Simulation summary

Ca2SiB2O7 (P-421m) was studied in diffusion Monte Carlo on cohesion (with LDA's fixed nodes, against r2SCAN), where its correction by diffusion Monte Carlo to the cohesive energy equals -0.04 eV per atom.
BeSO4 (I-4) was studied in diffusion Monte Carlo on cohesion (with LDA's fixed nodes, against r2SCAN), where its correction by diffusion Monte Carlo to the cohesive energy equals -0.13 eV per atom.
BaCa2N2 (P-3m1) was studied in diffusion Monte Carlo on cohesion (with LDA's fixed nodes, against r2SCAN+rVV10), where its correction by diffusion Monte Carlo to the cohesive energy equals -0.30 eV per atom.
Within diffusion Monte Carlo on cohesion (with LDA's fixed nodes, against r2SCAN), akdalaite (Al5O7(OH)) is found to have a correction by diffusion Monte Carlo to the cohesive energy of 0.05 eV per atom.
Within diffusion Monte Carlo on cohesion (with LDA's fixed nodes, against r2SCAN), SrAl2S4 (Cccm) is found to have a correction by diffusion Monte Carlo to the cohesive energy of -0.03 eV per atom.
SiNCl (Pca21) was studied in diffusion Monte Carlo on cohesion (with LDA's fixed nodes, against r2SCAN), where its correction by diffusion Monte Carlo to the cohesive energy equals 0.06 eV per atom.
Within diffusion Monte Carlo on cohesion (with LDA's fixed nodes, against r2SCAN), LiSi2N3 (Cmc21) is found to have a correction by diffusion Monte Carlo to the cohesive energy of 0.08 eV per atom.
Within diffusion Monte Carlo on cohesion (with LDA's fixed nodes, against r2SCAN), SbP3O9 (Cc) is found to have a correction by diffusion Monte Carlo to the cohesive energy of -0.02 eV per atom.
Within diffusion Monte Carlo on cohesion (with LDA's fixed nodes, against r2SCAN), orthorhombic BaSi2 (Pnma) is found to have a correction by diffusion Monte Carlo to the cohesive energy of -0.18 eV per atom.
Within diffusion Monte Carlo on cohesion (with LDA's fixed nodes, against r2SCAN), Sr(OH)F (P21/m) is found to have a correction by diffusion Monte Carlo to the cohesive energy of -0.02 eV per atom.
Within diffusion Monte Carlo on cohesion (with LDA's fixed nodes, against r2SCAN+rVV10), NaSbI4 (P2/c) is found to have a correction by diffusion Monte Carlo to the cohesive energy of -0.07 eV per atom.
Within diffusion Monte Carlo on cohesion (with LDA's fixed nodes, against r2SCAN), Sr2NCl (R-3m) is found to have a correction by diffusion Monte Carlo to the cohesive energy of -0.04 eV per atom.
Within diffusion Monte Carlo on cohesion (with LDA's fixed nodes, against r2SCAN+rVV10), BaS3 (P-421m) is found to have a correction by diffusion Monte Carlo to the cohesive energy of -0.20 eV per atom.
KBaBr3 (R-3) was studied in diffusion Monte Carlo on cohesion (with LDA's fixed nodes, against r2SCAN), where its correction by diffusion Monte Carlo to the cohesive energy equals 0.05 eV per atom.
Sc2OSe2 (Pnma) was studied in diffusion Monte Carlo on cohesion (with LDA's fixed nodes, against r2SCAN), where its correction by diffusion Monte Carlo to the cohesive energy equals -0.12 eV per atom.
Li9NS3 (Pm-3m) was studied in diffusion Monte Carlo on cohesion (with LDA's fixed nodes, against r2SCAN), where its correction by diffusion Monte Carlo to the cohesive energy equals 0.00 eV per atom.
β-Li3PO4 (Pmn21) was studied in diffusion Monte Carlo on cohesion (with LDA's fixed nodes, against r2SCAN), where its correction by diffusion Monte Carlo to the cohesive energy equals 0.05 eV per atom.
NaSrPO4 (P61) was studied in diffusion Monte Carlo on cohesion (with LDA's fixed nodes, against r2SCAN), where its correction by diffusion Monte Carlo to the cohesive energy equals 0.01 eV per atom.
Si2N3H (Cmc21) was studied in diffusion Monte Carlo on cohesion (with LDA's fixed nodes, against r2SCAN), where its correction by diffusion Monte Carlo to the cohesive energy equals 0.05 eV per atom.
K3BS3 (P21/c) was studied in diffusion Monte Carlo on cohesion (with LDA's fixed nodes, against r2SCAN), where its correction by diffusion Monte Carlo to the cohesive energy equals 0.00 eV per atom.
SrZrO3 (Pnma) was studied in diffusion Monte Carlo on cohesion (with LDA's fixed nodes, against r2SCAN), where its correction by diffusion Monte Carlo to the cohesive energy equals 0.06 eV per atom.
cubic K3Sb was studied in diffusion Monte Carlo on cohesion (with LDA's fixed nodes, against r2SCAN), where its correction by diffusion Monte Carlo to the cohesive energy equals 0.06 eV per atom.
Ca3BN3 (P4/mmm) was studied in diffusion Monte Carlo on cohesion (with LDA's fixed nodes, against r2SCAN), where its correction by diffusion Monte Carlo to the cohesive energy equals -0.17 eV per atom.
Na6TeO6 (R-3) was studied in diffusion Monte Carlo on cohesion (with LDA's fixed nodes, against r2SCAN), where its correction by diffusion Monte Carlo to the cohesive energy equals -0.05 eV per atom.
Within diffusion Monte Carlo on cohesion (with LDA's fixed nodes, against r2SCAN), BaAl(BO3)F2 (P-62c) is found to have a correction by diffusion Monte Carlo to the cohesive energy of -0.06 eV per atom.
BaMg3Si4O12 (C2) was studied in diffusion Monte Carlo on cohesion (with LDA's fixed nodes, against r2SCAN), where its correction by diffusion Monte Carlo to the cohesive energy equals 0.00 eV per atom.
MgZrF6 (Fm-3m) was studied in diffusion Monte Carlo on cohesion (with LDA's fixed nodes, against r2SCAN), where its correction by diffusion Monte Carlo to the cohesive energy equals -0.01 eV per atom.
Within diffusion Monte Carlo on cohesion (with LDA's fixed nodes, against r2SCAN), NaIO3 (Pnma) is found to have a correction by diffusion Monte Carlo to the cohesive energy of -0.16 eV per atom.
P4O7Se (P-1) was studied in diffusion Monte Carlo on cohesion (with LDA's fixed nodes, against r2SCAN+rVV10), where its correction by diffusion Monte Carlo to the cohesive energy equals -0.16 eV per atom.
half-Heusler LiMgSb (F-43m) was studied in diffusion Monte Carlo on cohesion (with LDA's fixed nodes, against r2SCAN+rVV10), where its correction by diffusion Monte Carlo to the cohesive energy equals -0.15 eV per atom.
Within diffusion Monte Carlo on cohesion (with LDA's fixed nodes, against r2SCAN), BaSr2MgSi2O8 (P-3m1) is found to have a correction by diffusion Monte Carlo to the cohesive energy of -0.05 eV per atom.
C3H6ON2 (I41/a) was studied in diffusion Monte Carlo on cohesion (with LDA's fixed nodes, against r2SCAN+rVV10), where its correction by diffusion Monte Carlo to the cohesive energy equals 0.00 eV per atom.